Calculated properties

ωB97M-V/SMD//B3LYP-D4 with no outer waters gives the [Sn(C2HO4)(H2O)3]⁺ cation in water (roughly square pyramidal, singlet, ligand bound by 2 carboxyl O, protonated at carboxyl O; ligand, in any protonation state: oxalate) a lowest tin–carboxyl oxygen Wiberg bond order of 0.26, a largest Wiberg bond index between Sn and a carboxyl O of the ligand of 0.33, a min. Sn–O(aqua) Wiberg bond order (WBO) of 0.24 and a largest Wiberg index between tin and any aqua ligand of 0.26.